transition-state theory on rev-vdW-DF2//r²SCAN+rVV10 predicts that the reaction O-[C3H9Si]* + InMe3 → O-InMe2* + [C3H9Si]Me (InMe3 = trimethylindium) at a full inhibitor layer of (dimethylamino)trimethylsilane (bound by SiMe3(NMe2) + H* → SiC3H9* + C2H7N; 2.5 per nm²) on a-HfO₂ with a surface OH coverage of 6.7 per nm² (1.19 nm² cell, gas at 10 Pa) (remark: not checked against measurements; from a constrained structure, not a true saddle; one patch of a glass that a learned potential made; with estimated vibrations) has a log10(k/s⁻¹) from the adsorbed state at 250 °C of -2.6.